compound, method, mean longitudinal optical phonon energy [meV]
β-SiC, DFT (r2SCAN), 121